DFT results

With DFT (PBE), we obtain for a neutral Zn vacancy in Mg2CdZnO4 (P3m1) (32-atom cell, from the pure elements) an E_form of 5.49 eV.

Calculations on a neutral C vacancy (site 3 of 4) in SnSi5C4Ge2 (P3m1) (36-atom cell, from the pure elements) with PET-OMat-S (machine-learned potential) yield an E_form of 2.44 eV.

With DFT (PBE), we obtain for neutral V_S in galena (lead(II) sulfide) (supercell size: 54 atoms, chemical potential limit: S-rich) (remark: doubtful: it includes the strain energy of another functional's geometry) an E_form of 1.96 eV.

With PET-OMat-S (machine-learned potential), we obtain for a neutral In vacancy (site 1 of 2) in In2Ga3Sb5 (P1) (30-atom cell, from the pure elements) an E_form of 1.81 eV.

Calculations on neutral V_N (next to 1 Al and 3 Ga) in GaAl3N3P (P3m1, trigonal) (32-atom cell, chemical potentials of the pure elements) with PET-OMAD-S (machine-learned potential) yield an E_form of 3.17 eV.

With DFT-LDA, we obtain for a neutral As vacancy (next to 1 Al and 3 In) in In3GaAlAs5 (Cm) (30-atom cell, from the pure elements) (remark: doubtful: it includes the strain energy of another functional's geometry) an E_form of 2.54 eV.

Calculations on neutral V_In in zinc-blende indium arsenide (F-43m, cubic) (supercell size: 32 atoms, chemical potential limit: In-rich) with DFT (PBEsol) yield an E_form of 3.36 eV.

Calculations on neutral V_N in HfMoN2 (P3m1, trigonal) (36-atom cell, chemical potentials of the pure elements) with r2SCAN meta-GGA yield an E_form of 0.85 eV.

Calculations on neutral V_Cl in a sheet of aluminium chloride (supercell size: 32 atoms, chemical potential limit: Al-rich) with DFT (PBEsol) yield an E_form of 1.83 eV.

Calculations on neutral Al_Rh in LiRhAl2 (Fm-3m, cubic) (32-atom cell, chemical potentials of the pure elements) with r2SCAN meta-GGA yield an E_form of 2.16 eV.

Calculations on neutral Ge_i in GeSi3 (P3m1, trigonal) (supercell size: 36 atoms, chemical potential limit: Ge-rich) with DFT (PBEsol) (remark: doubtful: it includes the strain energy of another functional's geometry) yield an E_form of 2.96 eV.

With DFT (PBEsol), we obtain for neutral Hg_i in HgZn4As3 (P4/mmm, tetragonal) (32-atom cell, chemical potentials of the pure elements) an E_form of 1.82 eV.